Relaxed structures from a DFT study of interstitial H near the interface of amorphous Al2O3 on ZnO(11-20)

They can include metastable forms and reference structures, such as a clean host or a free molecule. Learned potentials proposed many of the starting structures, and made any amorphous part.

A periodic cell (Al50HO139Zn64, charge -1), relaxed in r2SCAN:
254
Lattice="11.2082 0 0 0 10.4233 0 0 0 24.4161" pbc="T T T"
Zn 7.471 2.829 0.224
O 3.917 7.252 0.486
O 9.74 1.804 0.555
Zn 3.816 5.255 0.57
O 7.553 10.126 0.578
Zn 9.555 10.278 0.568
Zn 1.843 2.709 0.729
O 1.846 4.699 0.657
O 7.545 4.726 0.698
Zn 1.95 7.982 0.688
Zn 7.611 7.989 0.745
O 9.459 7.359 0.791
O 1.991 9.885 0.789
Zn 3.726 0.176 0.943
O 3.77 2.192 0.853
Zn 9.327 5.327 0.912
O 6.727 2.151 2.187
Zn 10.35 2.574 2.24
O 4.722 4.723 2.249
Zn 4.812 7.873 2.224
Zn 1.029 0.03 2.341
Zn 6.735 0.188 2.297
O 1.053 2.027 2.341
O 10.412 4.574 2.345
Zn 6.633 5.286 2.262
O 6.679 7.284 2.325
O 10.379 9.826 2.332
O 4.873 9.866 2.326
Zn 4.884 2.753 2.395
Zn 1.048 5.282 2.398
O 1.12 7.238 2.388
Zn 10.466 7.867 2.394
O 3.915 2 3.941
O 9.488 1.994 3.915
Zn 7.624 2.658 3.856
O 7.592 4.634 3.908
Zn 3.877 5.264 3.94
O 3.919 7.244 3.891
Zn 7.628 7.838 3.949
O 7.62 9.827 3.887
Zn 3.911 0.01 3.966
Zn 9.491 0.011 3.967
Zn 2.033 2.601 3.954
O 2.023 4.588 3.953
Zn 9.475 5.197 3.985
O 9.5 7.182 3.981
Zn 2.043 7.86 3.999
O 2.032 9.835 3.969
O 6.728 1.962 5.507
Zn 10.446 2.559 5.543
O 4.829 4.572 5.534
Zn 6.725 10.4 5.545
O 1.114 1.947 5.577
Zn 4.857 2.586 5.57
O 10.448 4.541 5.572
Zn 1.109 5.171 5.605
Zn 6.707 5.192 5.559
O 1.131 7.155 5.615
O 6.725 7.173 5.583
Zn 4.852 7.791 5.551
Zn 10.458 7.771 5.598
O 4.854 9.771 5.561
O 10.445 9.755 5.568
Zn 1.107 10.387 5.611
Zn 7.677 2.515 7.147
O 7.666 4.497 7.139
O 7.674 9.709 7.132
O 3.936 1.901 7.172
O 9.545 1.879 7.17
Zn 2.06 2.518 7.213
O 2.058 4.501 7.201
Zn 3.925 5.133 7.199
Zn 9.543 5.105 7.235
O 3.947 7.114 7.179
O 9.553 7.09 7.219
Zn 7.681 7.729 7.218
O 2.056 9.709 7.204
Zn 3.925 10.34 7.201
Zn 9.548 10.317 7.241
Zn 2.068 7.727 7.264
O 1.169 1.834 8.841
O 6.765 1.838 8.772
Zn 10.499 2.433 8.803
Zn 4.897 2.474 8.795
O 10.497 4.416 8.822
O 4.877 4.457 8.795
Zn 6.751 5.079 8.78
Zn 4.905 7.686 8.811
Zn 10.515 7.651 8.844
O 10.488 9.631 8.837
O 4.88 9.665 8.787
Zn 6.756 10.277 8.781
Zn 1.157 5.058 8.874
O 1.188 7.044 8.906
O 6.783 7.057 8.858
Zn 1.148 10.267 8.874
O 7.722 4.378 10.322
O 7.722 9.58 10.326
O 9.582 1.706 10.395
O 4.002 1.795 10.399
Zn 7.735 2.401 10.385
O 4.045 7.001 10.437
O 2.084 9.571 10.438
Zn 3.934 10.224 10.432
Zn 2.129 2.426 10.468
O 2.085 4.413 10.471
Zn 9.606 4.935 10.513
Zn 3.958 5.02 10.454
O 9.61 6.933 10.454
Zn 7.741 7.612 10.504
Zn 2.16 7.596 10.564
Zn 9.605 10.127 10.56
Zn 10.589 2.185 12
O 5.01 4.33 12.05
Zn 6.881 4.979 12.016
Zn 10.605 7.504 12.041
O 4.974 9.575 12.001
Zn 6.841 10.14 12.018
O 1.266 1.616 12.089
O 6.825 1.738 12.074
Zn 4.907 2.319 12.083
O 10.571 4.174 12.091
Zn 4.973 7.564 12.114
O 10.532 9.458 12.184
Zn 1.217 10.025 12.222
Zn 1.203 4.956 12.272
O 6.891 6.937 12.257
O 1.302 6.965 12.293
O 8.04 9.175 13.135
O 8.084 4.05 13.167
O 3.7 1.407 13.34
O 2.57 3.941 13.253
O 3.8 6.535 13.318
O 2.687 9.19 13.261
O 9.304 1.455 13.423
O 9.473 6.418 13.404
Al 7.762 2.374 13.493
Al 4.08 4.805 13.536
Al 2.161 2.244 13.586
Al 4.144 10.138 13.573
Al 9.754 4.61 13.71
Al 7.991 7.488 13.685
Al 2.376 7.547 13.818
Al 9.435 9.866 14.01
O 0.195 5.247 14.434
O 0.685 2.634 14.476
O 10.995 0.093 14.607
O 5.428 9.934 14.68
Al 10.407 1.793 14.914
O 6.724 2.053 14.875
O 4.905 4.121 14.908
Al 10.766 6.866 14.924
O 0.991 7.924 14.927
O 9.594 8.271 14.954
O 9.558 3.496 15.156
O 7.364 7.144 15.269
H 3.413 7.703 15.388
O 8.427 0.047 15.514
Al 6.681 0.338 15.51
Al 1.209 4.1 15.488
O 2.551 5.314 15.73
Al 0.784 9.575 15.709
O 2.238 0.057 15.775
O 2.668 2.797 15.951
Al 6.252 3.34 16.036
Al 3.782 4.149 16.339
O 6.93 4.916 16.306
Al 8.728 7.542 16.483
Al 6.233 6.544 16.574
O 10.172 6.462 16.555
O 10.178 1.615 16.677
Al 3.083 6.784 16.726
Al 2.74 1.278 16.869
Al 9.81 3.314 16.945
Al 9.337 0.051 17.128
O 0.354 4.027 17.085
O 6.241 0.468 17.192
O 4.587 5.763 17.22
O 6.052 8.193 17.153
O 11.005 9.599 17.231
O 4.953 3.213 17.347
O 7.668 2.889 17.351
O 1.529 6.816 17.693
O 8.616 8.87 17.661
Al 4.989 9.419 17.746
Al 7.641 4.742 17.925
O 7.644 6.573 17.898
O 3.644 8.132 17.929
O 3.836 0.318 17.955
Al 11.181 5.888 17.997
O 9.39 4.551 18.225
Al 7.091 1.51 18.314
O 1.855 1.58 18.407
O 2.82 4.259 18.605
O 8.643 0.773 18.691
Al 7.271 8.227 18.674
Al 4.628 4.416 18.773
Al 1.242 3.204 18.868
Al 11.052 9.028 18.901
Al 2.339 7.739 18.978
O 10.531 7.33 19.109
O 6.431 4.417 19.198
Al 2.693 0.281 19.299
O 5.967 9.361 19.306
O 10.831 2.497 19.416
O 1.589 9.288 19.351
O 0.462 4.864 19.493
Al 10.015 4.044 19.853
O 6.256 1.742 19.968
Al 9.659 1.339 20.097
O 10.367 10.016 20.205
O 8.638 2.89 20.346
O 2.319 6.774 20.381
O 7.922 7.822 20.372
Al 5.667 0.117 20.536
Al 6.99 3.36 20.524
Al 2.331 4.899 20.457
O 4.236 4.739 20.575
Al 9.595 7.091 20.625
O 3.843 0.095 20.717
O 1.878 3.098 20.685
O 9.42 5.337 20.92
O 10.986 7.713 21.695
O 6.844 4.551 21.841
O 6.616 9.847 21.87
Al 10.865 10.025 21.945
O 1.343 0.321 21.99
O 10.073 1.246 21.977
Al 5.196 5.196 21.978
Al 1.589 7.176 22.01
Al 7.019 7.926 22.01
Al 1.647 2.142 22.086
O 5.359 6.962 22.078
O 1.793 5.353 22.2
Al 3.072 10.241 22.373
Al 8.599 5.067 22.513
O 2.87 8.396 22.517
O 8.468 6.964 22.677
O 3.228 1.71 22.773
O 8.742 3.408 23.126
Al 10.088 2.37 23.335
O 0.633 2.967 23.366
O 4.561 4.289 23.416
Al 4.525 8.024 23.368
O 10.213 9.303 23.444
O 10.262 5.425 23.547
Al 10.238 7.445 23.488
Al 0.827 5.112 23.63
O 4.474 9.916 23.581
Al 6.329 10.264 23.619
O 6.08 1.685 23.66
Al 4.517 2.521 23.664
O 0.877 7.034 23.823
O 6.344 8.331 23.76

A periodic cell (Al50HO139Zn64, charge +1), relaxed in HSE06:
254
Lattice="11.2082 0 0 0 10.4233 0 0 0 24.4161" pbc="T T T"
Zn 7.457 2.817 0.204
O 3.926 7.233 0.477
O 7.562 10.127 0.512
O 9.82 1.794 0.557
O 7.569 4.761 0.58
Zn 3.818 5.229 0.555
Zn 9.572 10.283 0.57
Zn 1.874 2.68 0.747
O 1.853 4.659 0.677
Zn 1.968 7.961 0.717
Zn 7.625 8.006 0.742
O 3.788 2.148 0.806
O 9.471 7.357 0.798
O 1.999 9.867 0.767
Zn 3.739 0.137 0.918
Zn 9.346 5.327 0.947
O 6.751 2.155 2.133
Zn 6.748 0.183 2.247
O 4.75 4.702 2.217
Zn 6.658 5.272 2.188
Zn 4.834 7.86 2.222
Zn 1.049 0.014 2.33
Zn 10.389 2.562 2.257
O 6.698 7.271 2.297
O 10.394 9.818 2.326
O 4.89 9.855 2.303
O 1.084 2.008 2.353
Zn 4.893 2.731 2.357
O 10.422 4.564 2.357
Zn 1.06 5.268 2.411
O 1.128 7.223 2.395
Zn 10.481 7.864 2.409
Zn 7.641 2.65 3.824
O 7.627 9.827 3.85
Zn 3.93 -0.001 3.948
O 3.943 1.991 3.915
O 9.501 1.988 3.916
O 7.601 4.628 3.855
Zn 3.903 5.248 3.911
O 3.935 7.23 3.88
Zn 7.635 7.834 3.927
Zn 9.501 0.004 3.956
Zn 2.059 2.591 3.963
O 2.047 4.577 3.956
Zn 9.483 5.192 3.993
O 9.505 7.176 3.981
Zn 2.062 7.849 3.995
O 2.052 9.824 3.962
O 6.748 1.962 5.482
Zn 4.875 2.581 5.544
Zn 10.464 2.554 5.54
O 4.847 4.567 5.516
Zn 6.723 5.185 5.514
Zn 4.864 7.785 5.538
O 4.869 9.766 5.548
Zn 6.739 10.398 5.513
O 1.133 1.946 5.589
O 10.462 4.538 5.574
Zn 1.125 5.164 5.598
O 1.135 7.15 5.606
O 6.733 7.167 5.562
Zn 10.465 7.771 5.592
O 10.457 9.756 5.564
Zn 1.121 10.385 5.594
Zn 7.694 2.52 7.116
O 7.676 4.505 7.116
O 7.682 9.716 7.119
O 3.954 1.906 7.157
O 9.564 1.888 7.182
Zn 2.079 2.521 7.22
O 2.072 4.506 7.207
Zn 3.938 5.138 7.164
Zn 9.552 5.113 7.221
O 3.953 7.122 7.179
O 9.55 7.099 7.22
Zn 2.075 7.737 7.23
Zn 7.68 7.735 7.187
O 2.067 9.72 7.205
Zn 3.939 10.344 7.177
Zn 9.556 10.325 7.224
Zn 6.763 5.091 8.745
O 6.785 1.858 8.762
Zn 4.915 2.494 8.761
Zn 10.524 2.455 8.796
O 10.503 4.441 8.83
O 4.887 4.48 8.782
O 6.774 7.072 8.846
Zn 4.9 7.701 8.803
Zn 10.508 7.673 8.827
O 4.888 9.68 8.785
O 10.499 9.653 8.844
Zn 6.763 10.296 8.751
O 1.194 1.864 8.877
Zn 1.165 5.068 8.86
O 1.177 7.06 8.879
Zn 1.156 10.3 8.851
O 7.729 4.405 10.315
O 7.741 9.618 10.318
O 4.027 1.839 10.386
O 9.623 1.757 10.428
Zn 7.766 2.424 10.35
Zn 3.947 5.046 10.398
Zn 3.949 10.274 10.404
Zn 2.145 2.429 10.522
O 2.086 4.427 10.482
Zn 9.61 4.972 10.494
O 4.012 7.031 10.458
O 9.593 6.973 10.466
Zn 2.139 7.669 10.475
Zn 7.734 7.653 10.451
O 2.083 9.641 10.456
Zn 9.624 10.181 10.54
Zn 10.632 2.253 12.018
Zn 4.931 2.392 12.043
O 4.987 4.43 12.046
Zn 6.877 4.998 11.973
Zn 10.554 7.579 12.034
O 5.006 9.586 11.978
Zn 6.875 10.175 11.992
O 6.852 1.778 12.069
O 10.558 4.247 12.129
Zn 4.922 7.586 12.108
O 1.306 1.726 12.223
Zn 1.225 4.926 12.236
O 1.255 6.984 12.208
O 10.542 9.531 12.219
Zn 1.231 10.162 12.221
O 6.835 6.962 12.252
O 8.072 9.19 13.133
O 8.064 4.112 13.186
O 3.759 1.425 13.27
O 2.597 4.018 13.342
O 2.697 9.243 13.254
O 9.338 1.518 13.449
Al 7.789 2.422 13.465
Al 4.095 4.903 13.529
O 9.428 6.503 13.471
O 3.754 6.654 13.51
Al 4.183 10.171 13.493
Al 7.904 7.511 13.618
Al 2.23 7.605 13.608
Al 9.71 4.68 13.711
Al 2.29 2.303 13.797
Al 9.48 9.939 13.957
O 0.155 5.331 14.444
O 11.03 0.162 14.629
O 0.748 2.698 14.631
O 5.463 9.954 14.65
Al 10.438 1.847 14.946
O 6.76 2.128 14.86
O 4.986 4.207 14.87
Al 10.745 6.911 14.946
O 1.05 7.863 14.921
O 9.741 8.405 15.001
O 9.583 3.566 15.169
O 7.357 7.283 15.278
O 8.408 0.045 15.478
Al 6.686 0.442 15.505
Al 0.974 4.218 15.536
H 5.41 8.775 15.612
O 2.993 2.355 15.679
Al 0.66 9.489 15.728
O 2.192 10.182 15.927
Al 6.36 3.399 16.045
O 2.523 5.027 15.957
Al 3.828 3.824 16.145
O 7.012 4.994 16.299
Al 8.736 7.72 16.357
O 5.281 8.165 16.411
Al 6.123 6.54 16.485
O 10.043 6.511 16.561
O 10.099 1.648 16.68
Al 2.798 1.045 16.837
Al 9.65 3.326 16.975
Al 9.259 0.1 17.108
O 0.252 4.009 17.149
O 6.29 0.568 17.163
O 4.99 3.173 17.325
O 4.686 5.652 17.294
O 10.863 9.586 17.256
O 7.74 2.967 17.355
Al 2.92 6.03 17.42
O 8.458 8.892 17.627
O 1.313 6.742 17.779
Al 4.678 8.989 17.853
O 3.779 0.043 17.992
Al 7.576 4.889 17.984
O 7.217 6.722 17.968
Al 10.947 5.88 18.084
O 3.559 7.679 18.225
Al 7.097 1.565 18.303
O 9.327 4.681 18.28
O 1.999 1.663 18.354
O 2.801 4.531 18.581
O 8.618 0.759 18.7
Al 4.684 4.416 18.75
Al 1.152 3.213 18.868
Al 7.425 8.229 18.884
Al 10.912 9.041 18.928
Al 2.076 7.708 19.072
O 6.442 4.341 19.223
O 10.383 7.345 19.175
O 5.915 9.143 19.162
Al 2.634 0.275 19.326
O 1.471 9.317 19.307
O 10.788 2.466 19.399
O 0.375 4.834 19.53
O 6.238 1.665 19.94
Al 9.961 4.015 19.901
Al 9.628 1.316 20.123
O 8.606 2.842 20.331
O 10.282 9.994 20.256
Al 5.637 0.005 20.416
Al 2.33 4.902 20.529
O 2.181 6.746 20.453
O 7.973 7.818 20.486
O 1.891 3.097 20.616
Al 6.966 3.288 20.574
O 4.232 4.702 20.557
O 3.833 0.017 20.667
Al 9.596 7.03 20.792
O 9.376 5.279 20.989
O 10.997 7.654 21.75
O 6.558 9.771 21.781
O 1.36 0.317 21.903
O 6.821 4.495 21.859
O 10.107 1.26 21.974
Al 1.661 2.143 22.046
Al 5.183 5.152 21.982
Al 10.87 10.043 21.97
O 5.36 6.916 22.095
Al 1.575 7.136 22.106
Al 7.002 7.872 22.075
O 1.838 5.303 22.264
Al 3.078 10.216 22.352
O 2.862 8.375 22.52
Al 8.572 5.017 22.612
O 3.239 1.683 22.703
O 8.487 6.928 22.699
O 8.732 3.333 23.109
Al 10.12 2.366 23.348
O 0.661 2.96 23.329
O 4.542 4.247 23.398
Al 4.517 8.007 23.367
O 10.246 9.292 23.447
Al 10.265 7.428 23.538
O 4.478 9.896 23.543
O 6.084 1.662 23.584
Al 4.518 2.481 23.622
O 10.271 5.372 23.578
Al 6.325 10.254 23.552
Al 0.829 5.047 23.662
O 6.345 8.327 23.746
O 0.884 6.988 23.864

A periodic cell (Al50HO139Zn64, net moment 1 μB), relaxed in HSE06:
254
Lattice="11.2082 0 0 0 10.4233 0 0 0 24.4161" pbc="T T T"
Zn 7.515 2.792 0.222
O 9.77 1.788 0.541
O 3.952 7.226 0.478
Zn 3.854 5.223 0.563
O 7.582 10.104 0.551
Zn 9.587 10.261 0.556
Zn 1.874 2.69 0.727
O 1.88 4.683 0.659
O 7.593 4.698 0.676
Zn 1.991 7.957 0.708
O 3.798 2.156 0.814
O 9.507 7.35 0.794
Zn 7.651 7.971 0.759
O 2.02 9.862 0.78
Zn 3.756 0.143 0.922
Zn 9.366 5.315 0.912
O 6.746 2.128 2.174
Zn 10.38 2.555 2.24
O 4.753 4.696 2.241
Zn 6.667 5.253 2.24
Zn 4.847 7.851 2.231
Zn 1.059 0.014 2.332
Zn 6.755 0.166 2.277
O 1.08 2.011 2.334
O 10.435 4.559 2.348
O 6.711 7.256 2.317
O 4.893 9.846 2.316
O 10.404 9.815 2.322
Zn 4.898 2.723 2.373
Zn 1.07 5.264 2.4
O 1.146 7.22 2.39
Zn 10.497 7.858 2.41
Zn 7.639 2.639 3.85
O 3.933 1.986 3.926
O 9.503 1.98 3.907
O 7.609 4.617 3.903
Zn 3.9 5.244 3.93
O 3.941 7.226 3.888
O 7.633 9.813 3.878
Zn 2.05 2.588 3.953
O 2.043 4.576 3.956
Zn 9.491 5.183 3.984
O 9.518 7.17 3.982
Zn 2.066 7.843 4.003
Zn 7.644 7.821 3.951
O 2.048 9.82 3.967
Zn 3.928 10.418 3.957
Zn 9.506 10.42 3.956
O 6.737 1.953 5.502
Zn 10.452 2.55 5.54
O 4.838 4.562 5.537
Zn 6.717 5.18 5.55
Zn 6.734 10.389 5.536
O 1.121 1.939 5.572
Zn 4.864 2.575 5.561
O 10.456 4.534 5.578
Zn 1.119 5.163 5.601
O 1.138 7.148 5.614
O 6.734 7.163 5.583
Zn 4.862 7.78 5.554
Zn 10.465 7.764 5.604
O 10.45 9.749 5.57
O 4.862 9.761 5.559
Zn 1.114 10.377 5.602
Zn 7.673 2.514 7.144
O 7.663 4.499 7.147
O 7.67 9.71 7.142
O 3.937 1.903 7.168
O 9.543 1.882 7.17
Zn 2.061 2.518 7.204
O 2.058 4.502 7.209
Zn 3.927 5.13 7.194
Zn 9.54 5.107 7.229
O 3.948 7.114 7.184
O 9.551 7.093 7.228
Zn 7.678 7.729 7.22
O 2.053 9.71 7.209
Zn 3.924 10.339 7.19
Zn 9.543 10.318 7.234
Zn 2.069 7.726 7.261
O 1.157 1.845 8.834
O 6.757 1.85 8.777
Zn 10.488 2.447 8.798
Zn 4.889 2.484 8.79
O 10.484 4.432 8.835
O 4.867 4.468 8.809
Zn 6.741 5.09 8.778
Zn 4.896 7.695 8.817
O 4.867 9.675 8.791
Zn 6.745 10.286 8.781
Zn 1.147 5.07 8.868
O 1.175 7.056 8.908
O 6.775 7.07 8.869
Zn 10.502 7.663 8.851
O 10.471 9.644 8.853
Zn 1.133 10.276 8.864
O 7.696 4.406 10.343
O 9.562 1.737 10.4
O 3.989 1.82 10.406
Zn 2.116 2.447 10.446
Zn 7.712 2.426 10.386
O 4.027 7.019 10.45
O 2.058 9.595 10.449
O 7.692 9.604 10.352
Zn 3.912 10.248 10.417
O 2.07 4.434 10.481
Zn 3.946 5.037 10.458
Zn 9.58 4.965 10.507
O 9.591 6.965 10.479
Zn 7.72 7.638 10.512
Zn 2.144 7.619 10.555
Zn 9.575 10.16 10.554
Zn 10.558 2.235 11.995
Zn 6.851 5.006 12.028
O 4.933 9.596 11.998
Zn 6.801 10.171 12.034
O 1.229 1.653 12.073
O 6.806 1.774 12.092
Zn 4.882 2.353 12.09
O 10.547 4.22 12.104
O 4.976 4.365 12.088
Zn 10.574 7.54 12.059
Zn 4.934 7.584 12.126
O 10.492 9.498 12.218
Zn 1.194 10.057 12.215
Zn 1.187 4.989 12.256
O 1.272 7.002 12.299
O 6.861 6.968 12.297
O 8.067 4.087 13.178
O 8.007 9.215 13.163
O 3.652 1.444 13.343
O 2.534 3.979 13.282
O 2.653 9.234 13.295
O 9.292 1.484 13.428
O 3.766 6.571 13.355
Al 2.115 2.281 13.544
Al 7.758 2.415 13.49
O 9.428 6.448 13.457
Al 4.042 4.841 13.566
Al 4.119 10.179 13.551
Al 9.733 4.635 13.716
Al 7.949 7.534 13.699
Al 2.329 7.583 13.817
Al 9.444 9.912 13.961
O 0.669 2.651 14.486
O 0.16 5.271 14.451
O 10.979 0.128 14.629
O 5.451 10.043 14.611
Al 10.384 1.821 14.928
O 6.729 2.114 14.884
O 4.89 4.168 14.94
Al 10.724 6.878 14.919
O 0.932 7.943 14.917
O 9.576 8.321 14.941
O 9.53 3.513 15.156
O 7.321 7.245 15.334
H 3.28 7.736 15.4
O 8.432 0.086 15.517
Al 6.699 0.407 15.465
Al 1.178 4.118 15.485
O 2.534 5.305 15.739
Al 0.743 9.577 15.716
O 2.2 0.019 15.872
O 2.624 2.803 16.012
Al 6.242 3.381 16.042
O 6.957 4.949 16.319
Al 3.751 4.135 16.361
Al 8.733 7.646 16.413
Al 6.153 6.505 16.552
O 10.112 6.517 16.57
O 5.461 8.171 16.562
O 10.162 1.657 16.694
Al 3.062 6.773 16.696
Al 2.696 1.282 16.901
Al 9.77 3.36 16.944
Al 9.333 0.084 17.122
O 0.293 4.108 17.067
O 6.266 0.414 17.168
O 4.554 5.739 17.237
O 10.942 9.584 17.241
O 4.952 3.215 17.349
O 7.644 2.898 17.356
O 8.495 8.879 17.629
O 1.545 6.844 17.699
Al 5.009 9.494 17.681
O 3.855 0.346 17.965
Al 7.574 4.774 17.971
Al 11.186 5.891 17.977
O 7.309 6.669 17.991
O 3.741 8.107 17.953
O 9.32 4.608 18.234
Al 7.102 1.502 18.299
O 1.859 1.568 18.465
O 2.807 4.242 18.631
O 8.645 0.747 18.694
Al 4.61 4.387 18.794
Al 1.243 3.198 18.919
Al 7.465 8.213 18.89
Al 11.104 9.023 18.904
Al 2.401 7.711 18.988
O 10.524 7.341 19.1
O 6.403 4.355 19.229
O 6.026 9.24 19.191
Al 2.72 0.264 19.314
O 1.639 9.26 19.312
O 10.814 2.513 19.375
O 0.44 4.87 19.482
Al 9.998 4.047 19.835
O 6.278 1.657 19.947
Al 9.686 1.336 20.088
O 10.41 10.013 20.193
O 8.642 2.862 20.325
O 2.341 6.752 20.385
Al 5.706 0.013 20.481
Al 6.995 3.296 20.541
Al 2.354 4.886 20.485
O 8.062 7.824 20.491
O 4.24 4.719 20.587
O 3.899 0.01 20.682
O 1.856 3.102 20.706
Al 9.711 7.042 20.667
O 9.435 5.314 20.941
O 11.047 7.676 21.703
O 6.863 4.496 21.842
O 6.629 9.767 21.831
Al 10.904 10.026 21.938
O 1.396 0.288 21.952
O 10.133 1.248 21.954
Al 5.225 5.155 21.983
Al 1.636 7.156 22.03
Al 1.681 2.108 22.09
O 5.414 6.918 22.094
Al 7.066 7.863 22.094
O 1.834 5.341 22.213
Al 3.124 10.207 22.352
Al 8.625 5.03 22.542
O 2.922 8.367 22.502
O 3.284 1.67 22.714
O 8.491 6.899 22.748
O 8.782 3.37 23.105
Al 10.138 2.355 23.333
O 0.687 2.914 23.377
O 4.587 4.246 23.406
Al 4.56 7.997 23.37
O 10.241 9.282 23.413
Al 10.282 7.421 23.51
O 6.119 1.65 23.621
Al 4.553 2.478 23.637
Al 0.872 5.112 23.645
O 10.315 5.392 23.556
O 4.513 9.887 23.561
Al 6.359 10.237 23.592
O 0.918 7.023 23.826
O 6.374 8.311 23.77
